First-principles data

r2SCAN+rVV10 gives MgNiO2 [C2/m] (+0.75% biaxial strain in the (001) plane) a magnetization M of 0.50 Bohr magnetons per atom. PBEsol predicts that the Fe-Ir-Pt-Ni compound Fe3IrPtNi [P4mm] (fixed Fe3CoPtNi cell) has a magnetization M of 1.59 Bohr magnetons per atom. PBE+U gives NaCu3Cr2F12 [Cmmm] a magnetization M of 0.22 Bohr magnetons per atom. r2SCAN gives TiCrN2 (titanium chromium nitride) [P4/mmm] a magnetization M of 0.63 Bohr magnetons per atom.